{"compound": "Co2Ca2As2N", "space_group": "#12", "method": "r2SCAN", "elastic constant (C44) [GPa]": 48.3, "elastic constant (C55) [GPa]": 38.7, "elastic constant (C66) [GPa]": 40.5, "elastic constant (C15) [GPa]": -8.0, "elastic constant (C25) [GPa]": 13.2, "elastic constant (C35) [GPa]": -18.7}
{"compound": "C2H18N8O8P2", "space_group": "#2", "method": "r2SCAN+rVV10", "electron mass (at 8° from the normal to the ab plane) [m_e]": 0.65, "electron mass (at 3° from [110]) [m_e]": 0.90, "electron mass (at 8° from [1−10]) [m_e]": 1.0}
{"compound": "AlInF6", "space_group": "#12", "method": "r2SCAN+rVV10", "mean Bader basin volume (In) [Å³]": 11.3, "mean Bader basin volume (Al) [Å³]": 3.0, "mean Bader basin volume (F) [Å³]": 13.4}
{"compound": "InPd4Sb", "space_group": "#62", "method": "r2SCAN", "plasma frequency [eV]": 3.86, "rms Fermi velocity [×10⁵ m/s]": 6.21, "resistivity times mean free path [×10⁻¹⁶ Ω m²]": 21.8, "lowest plasma frequency [eV]": 3.41, "highest plasma frequency [eV]": 4.22, "resistivity times mean free path along best axis [×10⁻¹⁶ Ω m²]": 17.7}